DFT results

| formula | system | functional | remark | result |
|---|---|---|---|---|
| a-InGaZnO<sub>4</sub> | In atom (bonded to 5 O at 2.05 to 2.27 Å), defect-free, quenched sample 6 | r2SCAN with semicore states | such values missed their lab check, which had only other elements; a learned potential made the glass; the sign means little, as η is near 1 | ¹¹⁵In quadrupole coupling C_Q (eQV_zz/h) 241 MHz |
| methylated amorphous SiO2 (a model of SiOCH), with 2.8 Si-CH3 and 1.4 OH per nm² | reaction O-H* + SiPh(OMe)3 → O-SiPh(OMe)2* + MeOH (SiPh(OMe)3 = trimethoxy(phenyl)silane), 1.45 nm² cell | r2SCAN+rVV10 | not checked against measurements; one patch of a glass that a learned potential made; the slab may have a lower form | reaction energy before product desorption, relative to the separated reactants -1.01 eV; ΔE<sub>rxn</sub> (separated reactants → separated products) -0.57 eV; ΔE<sub>rxn</sub> (separated reactants → separated products, surface annealed) -0.73 eV; desorption energy of the gaseous by-product 0.44 eV |